CuAg3Si2Se6 [P1], at 0.5 GPa / DD-r2SCANH / computed smallest valence-to-conduction band gap at the same k-point: 1.931 eV
orthorhombic samarium nickel phosphide SmNi2P2 [Fmmm, No. 69] / HSEsol / computed E_gap: 0.0 eV